formula & space group & method & bulk modulus [GPa] \\
\hline
MgPSbSi & I2$_1$2$_1$2$_1$ & MACE-MPA-0+D3(BJ) (machine-learned potential) & 63 \\
AuCuGe$_2$La$_2$Zn$_4$ & Amm2 & DFT-r2SCAN & 88 \\